Simulation summary

* hexagonal GaN, Be_Ga–F_i, charge -1, Cs symmetry, local vibrational mode: the 2nd highest of 7: r2SCAN meta-GGA (remark: may lie within the host's longitudinal optical band) normalized kinetic energy distribution (KED) weight in the mode for a neighboring N atom 1.79 Å away from the defect's Be 0.26, normalized kinetic energy distribution (KED) weight in the mode for a neighboring N atom 2.07 Å away from the defect's F 0.25, normalized kinetic energy distribution (KED) weight in the mode for a neighboring N atom 1.80 Å away from the defect's Be 0.24, fraction of the mode's kinetic energy localized on the defect's F atom 0.09
* zinc-blende InP (space group F-43m), P on In's site next to a vacancy of In, charge -1, Cs symmetry, local vibrational mode: the 9th highest of 10 found about its light atoms, mostly of atoms other than the defect's P, in a phonon gap: r2SCAN meta-GGA (remark: further local modes may be missing) fraction of the mode's kinetic energy on one P atom 2.19 Å from the defect P atom 0.57, fraction of the mode's kinetic energy on one P atom 2.28 Å from the defect P atom 0.10, fraction of the mode's kinetic energy on one P atom 2.29 Å from the defect P (larger fraction of 2 such atoms) 0.07, mode KE fraction on a P neighbor at 2.29 Å from the defect P (lower value of 2 such neighbors) 0.05, fraction of the mode's kinetic energy localized on the defect's P atom 0.05